Calculated properties

Compound; System; Theory; Remark; Thermochemical threshold energy at 0 K [eV]
e + WOI → I + WO+ + 2e (dissociative ionization, gas phase); -; B2GP-PLYP-D3(BJ)//ωB97X-D3(BJ); not checked against measurements; 11.06
dissociative ionization of gaseous CrO2Cl(NH2) into CrOCl(NH2) + O⁺ + 2 e⁻ by electron impact; -; PBE0-D3(BJ)//ωB97X-D3(BJ); "not checked against measurements; the double hybrid and the other functionals disagree"; 17.90
dissociation of an isolated RuH2Cl molecule into RuHCl and H⁻ upon capture of a free electron; -; B2GP-PLYP-D3(BJ)//ωB97X-D3(BJ); "not checked against measurements; a species has a lower, rearranged form; a ground state's spin is unsure"; 1.99
gas-phase dissociative ionization e⁻ + Cu(hfac)(vtms) → Cu(vtms)⁺ (rearranged) + hfac + 2 e⁻; hfac: hexafluoroacetylacetonato, vtms: vinyltrimethylsilane; B2GP-PLYP-D3(BJ)//ωB97X-D3(BJ); not checked against measurements; 10.91
gas-phase ion-pair formation e⁻ + Hdmae → (CH3)2NCH2CH2⁺ (rearranged) + OH⁻ + e⁻; parent molecule: 2-dimethylaminoethanol; CCSD(T)//ωB97X-D3(BJ); not checked against measurements; 6.97
the gas-phase dissociative ionization e⁻ + AlHMe2 → AlMe2 + H⁺ + 2 e⁻; -; PBE0-D3(BJ)//ωB97X-D3(BJ); not checked against measurements; 17.04
the gas-phase dissociative ionization e⁻ + TiCl4(SMe2) → TiCl4 + Me2S⁺ + 2 e⁻; -; ωB97M-V//ωB97X-D3(BJ); not checked against measurements; 9.06
gas-phase ion-pair formation e⁻ + cyclohexanone → C6H9O⁺ (SMILES O=C1[CH]CCCC1) (rearranged) + H⁻ + e⁻; -; ωB97M-V//ωB97X-D3(BJ); not checked against measurements; 10.57
dissociative electron attachment to gas-phase Pt(CO)2(OH2) producing Pt(CO)(OH2)⁻ and CO; -; r2SCAN-D4//ωB97X-D3(BJ); not checked against measurements; 0.57
gas-phase dissociative electron attachment e⁻ + PdCp(OH) → PdCp⁻ (rearranged) + OH; -; B2GP-PLYP-D3(BJ)//ωB97X-D3(BJ); "not checked against measurements; a ground state's spin is unsure"; 1.18
gas-phase DEA reaction TiF3Cl + e⁻ → TiF2Cl⁻ + F; -; CCSD(T)//ωB97X-D3(BJ); "not checked against measurements; a large triples correction; a ground state's spin is unsure"; 4.33
gas-phase dissociative electron attachment e⁻ + HMe-amd → CH3NCCH3 + NHMe⁻; parent molecule: N,N'-dimethylacetamidine; ωB97M-V//ωB97X-D3(BJ); not checked against measurements; 3.52